| crystal | space group | method | remark | SF, summed over both spins [Å⁻²] | average carrier speed at the Fermi level [×10⁵ m/s] | electronic density of states at the Fermi energy, N(EF) [states/(eV atom)] |
|---|---|---|---|---|---|---|
| Co2MoB4 | Immm | r2SCAN | not checked against measurements | 20.9 | 4.66 | 0.254 |
| TiRuP | P-62m | RPBE | not checked against measurements; the lattice has imaginary phonons at 295 K in one or more functionals | 20.8 | 2.07 | 1.09 |